Simulation summary

In the lab, Fe0.5Ni0.5 (alloy, Fm-3m) shows an ordered moment of 2.54 μB (single crystal, for Fe, 300 K, disordered, neutron scattering).
Task: estimate the WC result for tetrataenite (FeNi).
Answer: density of states within about 0.2 eV of the Fermi energy 0.626 states/eV per atom, Fermi-surface average of vF 4.483 10⁵ m/s, spin polarization ratio near the Fermi energy -27.59 % and maximum local spin moment 2.544 μB

Task: estimate the HSEsol result for a (0001)-oriented PbMgLi2 surface (P6_3/mmc) (8.6 Å film).
Answer: calculated E_gap 0.00 eV

Q: What does DFT-LDA give for the (100) surface of MoGeSi (Pmn21) (5.0 Å film)?
A: The density of states within about 0.2 eV of the Fermi energy is 0.609 states/eV per atom.

Q: What does r2SCAN meta-GGA give for a two-dimensional (2D) nanosheet of Hf4S4TeSe3?
A: The electron affinity is 5.07 eV.

Task: estimate the DFT (PBE) result for the (001) surface of LuNi4P2 (P42/mnm) (8.9 Å film).
Answer: density of states within about 0.2 eV of the Fermi energy 0.737 states/eV per atom

Q: What does DFT (PBEsol) give for a (100)-oriented monoclinic CoGe surface (5.7 Å film)?
A: The surface energy per unit area is 2.03 J/m².

Task: estimate the PBE+D3(BJ) result for HfSeS (P-3m1).
Answer: unit-cell parameter a 3.654 Å and c-axis lattice parameter 23.68 Å

Task: estimate the WC result for a (100)-oriented NiTiSi2 surface (Pmn2_1) (9.5 Å film).
Answer: calculated E_gap 0.00 eV

Q: What does DFT-LDA give for ScTaO4 (Pc)?
A: The formation energy from the elements is -3.55 eV per atom.

Q: What does r2SCAN meta-GGA give for a (100)-oriented Cu2As surface (P4/nmm) (5.6 Å film)?
A: The electron work function is 4.96 eV.

Q: What does r2SCAN meta-GGA give for Y3TaO7 (Cmcm)?
A: The calculated E_gap is 3.98 eV.

Q: What does rVV10 give for a two-dimensional (2D) nanosheet of Al2InP3 (P3m1) (1 layer)?
A: The formation energy from the elements is 0.21 eV per atom.

Task: estimate the DFT-LDA result for Te substituting for I in Cu3AgI4 (P-43m) (12.5% Te).
Answer: calculated largest gap near EF 0.759 eV and calculated electronic gap between occupied and empty levels 0.000 eV

Task: estimate the revTPSS result for zinc-blende SiGe (F-43m) (remark: doubtful: it includes the strain energy of another functional's geometry).
Answer: formation energy from the elements 0.01 eV per atom

Task: estimate the Stillinger-Weber (force field) result for HgCd5S3Te3 (Pm).
Answer: G_VRH 24.85 GPa, Hill Young's modulus EH 64.04 GPa, Voigt-Reuss-Hill Poisson ratio ν_VRH 0.289, aggregate compressional wave velocity VP 3.763 km/s, polycrystalline shear wave velocity 2.051 km/s and Debye temperature ΘD from the average sound velocity 221.5 K

Q: What does DFT (PBE) give for the (010) surface of NiSi (Pmmn) (8.2 Å film)?
A: The surface energy per unit area is 1.59 J/m².

Task: estimate the DFT-LDA result for Ga4P3As (Pmm2).
Answer: unit-cell parameter a 3.853 Å, unit-cell parameter b 7.706 Å and c-axis lattice parameter 5.445 Å

Q: What does rev-vdW-DF2 give for a two-dimensional (2D) nanosheet of AlSe (C2/m) (4 layers)?
A: The calculated smallest direct gap is 2.234 eV.

Task: estimate the DFT (PBEsol) result for a (100)-oriented Mg5Se2Te3 surface (C2/m) (4.6 Å film) (remark: doubtful: it includes the strain energy of another functional's geometry).
Answer: surface energy per unit area 0.46 J/m²

Q: What does RPBE give for a (11-20)-oriented A-type Y2O3 surface (P-3m1) (3.6 Å film)?
A: The E_vac − E_VBM is 4.31 eV.

Task: estimate the r2SCAN meta-GGA result for a neutral vacancy on the O sublattice (V_{O}) in GeSiN2O (Cm) (under -1.5% of biaxial strain in the (001) plane (on the ordered crystal's own axes), 35-atom cell, from the pure elements) (remark: doubtful: it includes the strain energy of another functional's geometry).
Answer: E_f 4.46 eV

Q: What does MACE-MPA-0+D3(BJ) (machine-learned potential) give for a two-dimensional (2D) nanosheet of BeCl2 (P-3m1) (3 layers)?
A: The cleavage energy is 0.24 J/m².

Task: estimate the r2SCAN meta-GGA result for a sheet of SnPb3O4 (I4mm) (2 layers) (remark: doubtful).
Answer: electron affinity 3.17 eV

Task: estimate the DFT (PBE) result for the (010) surface of Cd2SnO4 (Pbam) (15.2 Å film).
Answer: surface energy per unit area 0.77 J/m²

Q: What does DFT-LDA give for a (11-20)-oriented MnTe surface (P6_3/mmc) (6.1 Å film)?
A: The total magnetic moment per atom is 1.30 Bohr magnetons per atom.

Q: What does DFT (PBE) give for a P-on-O substitution (P_{O}) in a sheet of NaOH (25% P)?
A: The calculated largest gap near EF is 1.616 eV and the calculated electronic gap between occupied and empty levels is 0.000 eV.

Task: estimate the r2SCAN meta-GGA result for GaInAl2O6 (R3).
Answer: calculated E_gap 3.87 eV

Q: What does DFT (PBE) give for Ga2Sc4InYN8 (C222)?
A: The YSc2GaN4–InSc2GaN4 mixing energy (I-4m2 endmembers as reference) is -2.808 meV atom⁻¹ and the hole effective mass (harmonic mean over directions) is 0.343 m₀.

Q: What does SevenNet-0 (machine-learned potential) give for GeCSi3 (Cm)?
A: The G_VRH is 36.86 GPa, the Hill Young's modulus EH is 96.97 GPa and the ω_max(Γ) of the simulation cell is 664.5 cm-1.

Q: What does DFT (PBEsol) give for a (001)-oriented HfO2 surface (Pbca) (5.0 Å film)?
A: The mean distance to the closest neighbouring atom is 2.004 Å, the z_max − z_min of the slab's atomic positions is 4.207 Å and the shortest interatomic distance d_min is 1.945 Å.

Task: estimate the r2SCAN meta-GGA result for a (100)-oriented AuCoSi2 surface (Pmn2_1) (7.0 Å film).
Answer: density of states within about 0.2 eV of the Fermi energy 0.533 states/eV per atom

Task: estimate the DFT (PBEsol) result for neutral antisite Te on the Cu sublattice (Te_{Cu}) in stannite-type ZnCu2GeTe4 (under -0.5% of biaxial strain in the (001) plane (on the ordered crystal's own axes), 32-atom cell, from the pure elements).
Answer: E_f 2.00 eV